[DFT-r2SCAN] MnNiPtAl (space group No. 216): mean Bader charge (Mn) = 0.85 e, mean Bader charge (Ni) = -0.52 e, mean Bader charge (Pt) = -2.29 e, mean Bader charge (Al) = 1.96 e
[DFT-r2SCAN] MgNi6Ga6 (space group Immm): mean Bader charge (Mg) = 1.64 e, mean Bader charge (Ni) = -0.39 e, mean Bader charge (Ga) = 0.12 e
[DFT-r2SCAN] La3Hf (space group No. 139): mean Bader charge (La) = 0.34 e, mean Bader charge (Hf) = -1.01 e
[DFT-r2SCAN] Li3NpTi2Se6 (space group C2/m): mean Bader charge (Li) = 0.90 e, mean Bader charge (Np) = 1.78 e, mean Bader charge (Ti) = 1.61 e, mean Bader charge (Se) = -1.28 e
[r2SCAN+rVV10] MgHgI3 (space group No. 12): mean Bader charge (Mg) = 1.68 e, mean Bader charge (Hg) = 0.31 e, mean Bader charge (I) = -0.66 e
[DFT-r2SCAN] Ba3Au2Ga2 (space group Immm): mean Bader charge (Ba) = 1.19 e, mean Bader charge (Au) = -1.37 e, mean Bader charge (Ga) = -0.41 e
[r2SCAN+rVV10] YBi3S6 (space group No. 11): mean Bader charge (Y) = 2.04 e, mean Bader charge (Bi) = 1.36 e, mean Bader charge (S) = -1.02 e
[DFT-r2SCAN] Nb5Al2C3 (space group No. 166): mean Bader charge (Nb) = 1.20 e, mean Bader charge (Al) = -0.25 e, mean Bader charge (C) = -1.83 e
[DFT-r2SCAN] Zr3Pt3In2Al (space group No. 38): mean Bader charge (Zr) = 1.72 e, mean Bader charge (Pt) = -2.38 e, mean Bader charge (In) = 0.09 e, mean Bader charge (Al) = 1.80 e
[DFT-r2SCAN] Ta3Ru (space group No. 71): mean Bader charge (Ta) = 0.46 e, mean Bader charge (Ru) = -1.37 e
[DFT-r2SCAN] Ra2PaTiO6 (space group No. 225): mean Bader charge (Ra) = 1.61 e, mean Bader charge (Pa) = 2.82 e, mean Bader charge (Ti) = 2.05 e, mean Bader charge (O) = -1.35 e
[DFT-r2SCAN] Ce2CuMnS5 (space group Cmc21): mean Bader charge (Ce) = 1.91 e, mean Bader charge (Cu) = 0.55 e, mean Bader charge (Mn) = 1.28 e, mean Bader charge (S) = -1.13 e
[r2SCAN+U] CeMn(PO4)2 (space group P-3m1): mean Bader charge (Ce) = 2.51 e, mean Bader charge (Mn) = 1.68 e, mean Bader charge (P) = 3.89 e, mean Bader charge (O) = -1.50 e
[DFT-r2SCAN] Au3Ge2 (space group P-1): mean Bader charge (Au) = -0.32 e, mean Bader charge (Ge) = 0.48 e
[DFT-r2SCAN] Y3Pt2Sn3 (space group P-62m): mean Bader charge (Y) = 1.72 e, mean Bader charge (Pt) = -1.78 e, mean Bader charge (Sn) = -0.53 e
[DFT-r2SCAN] Pd6InSb2 (space group P-62m): mean Bader charge (Pd) = -0.28 e, mean Bader charge (In) = 0.66 e, mean Bader charge (Sb) = 0.51 e
[r2SCAN+rVV10] Ca3SnI8 (space group No. 166): mean Bader charge (Ca) = 1.52 e, mean Bader charge (Sn) = 0.97 e, mean Bader charge (I) = -0.69 e
[DFT-r2SCAN] BaZn2GeSi (space group I4mm): mean Bader charge (Ba) = 1.23 e, mean Bader charge (Zn) = 0.11 e, mean Bader charge (Ge) = -0.80 e, mean Bader charge (Si) = -0.64 e
[DFT-r2SCAN] Sr2InSbO6 (space group No. 12): mean Bader charge (Sr) = 1.63 e, mean Bader charge (In) = 2.01 e, mean Bader charge (Sb) = 3.07 e, mean Bader charge (O) = -1.39 e
[r2SCAN+rVV10] Zn4(P2Se6)3 (space group No. 12): mean Bader charge (Zn) = 0.79 e, mean Bader charge (P) = 0.48 e, mean Bader charge (Se) = -0.34 e
[DFT-r2SCAN] Ra3SrCa2Mo2O12 (space group No. 115): mean Bader charge (Ra) = 1.63 e, mean Bader charge (Sr) = 1.68 e, mean Bader charge (Ca) = 1.57 e, mean Bader charge (Mo) = 2.87 e, mean Bader charge (O) = -1.29 e
[DFT-r2SCAN] BaAcAg4 (space group No. 191): mean Bader charge (Ba) = 1.27 e, mean Bader charge (Ac) = 1.66 e, mean Bader charge (Ag) = -0.73 e
[DFT-r2SCAN] Sc2MgAl (space group Fm-3m): mean Bader charge (Sc) = 1.18 e, mean Bader charge (Mg) = 1.00 e, mean Bader charge (Al) = -3.36 e
[DFT-r2SCAN] La5Pb3P (space group No. 193): mean Bader charge (La) = 1.42 e, mean Bader charge (Pb) = -1.79 e, mean Bader charge (P) = -1.71 e